DFT (PBEsol) predicts that neutral V_{O} (site 2 of 2) in tetragonal WO3 (P4/mmm, #123) (32-atom simulation cell, -0.5% equibiaxial strain parallel to (001)) has a mean outward shift of the defect site's first shell of neighbours of 0.156 Å and a largest shift of a host atom of 0.169 Å.
r2SCAN meta-GGA predicts that neutral Th_{Pt} (4-fold site) in tetragonal Pt2ThSi2 (P4/nmm, #129) (calculated in a cell of 30 atoms) has a mean outward shift of the defect site's first shell of neighbours of 0.303 Å and a largest shift of a host atom of 0.311 Å.
DFT (PBE) predicts that neutral Al_{Ni} in trigonal AlCuNi (P3m1, #156) (calculated in a cell of 27 atoms) has a mean outward shift of the defect site's first shell of neighbours of 0.017 Å and a largest shift of a host atom of 0.106 Å.
DFT (PBEsol) gives a neutral Ga vacancy in In2GaAlSb4 (R3m) (32-atom cell) a mean outward shift of the defect site's first shell of neighbours of -0.332 Å and a largest shift of a host atom of 0.806 Å.